DFT results

formula; space group; case; functional; result
WGe₂; P6₂22; -; SevenNet-0 (machine-learned potential); energy of formation 0.01 eV per atom
NbPt₂Se₆; P3̄m1; -; rev-vdW-DF2; calculated band gap 0.00 eV
KNbO₃; P4mm; -; B3LYP; calculated band gap 3.25 eV
GeTe; -; 2D sheet, biaxial in-plane strain ε = -1.5%; HSE06@PBE; ionization potential 3.86 eV